Simulation summary

Within r2SCAN+rVV10, a shorted capacitor of polar (Pca21) Hf0.5Zr0.5O2 (001) between Mo(110) electrodes (8 cation planes thick, ordered alloy, bcc Mo strained to fit the film, single domain, polarization counted from cubic fluorite, with Ge in place of all the outermost cations at its top interface, polarized toward the top interface) (remark: not checked against measurements) is found to have an average out-of-plane polar displacement of cations relative to anions in the bulk of 0.29 Å. a zero-bias junction of FE Hf0.5Zr0.5O2(001) (Pca2_1) with Ta-terminated TaN(111) on both sides (8 cation planes thick, ordered alloy, rock-salt TaN strained to fit the film, abrupt single-domain model, polarization counted from cubic fluorite, with 1/2 O removed and 1/2 N added for each outermost cation at its top interface, polarized toward the top interface) was studied in r2SCAN+rVV10 (remark: not checked against measurements), where its average out-of-plane polar displacement of cations relative to anions in the bulk equals 0.29 Å. a wurtzite Al0.86B0.14N(0001) capacitor with short-circuited Pt(111) electrodes (8 cation layers thick, ordered alloy with minority cations in zigzag chains, fcc Pt strained to match the film, abrupt interfaces, single domain) was studied in r2SCAN+rVV10 (remark: not checked against measurements), where its average out-of-plane polar displacement of cations relative to anions in the bulk equals 0.56 Å. a wurtzite-structured Ga0.67Sc0.33N(0001) thin film with hafnium (0001) top and bottom electrodes shorted together (8 cation layers thick, ordered alloy with zigzag minority-cation chains, hcp Hf strained to match the film, single domain) was studied in r2SCAN+rVV10 (remark: not checked against measurements), where its average out-of-plane polar displacement of cations relative to anions in the bulk equals 0.58 Å.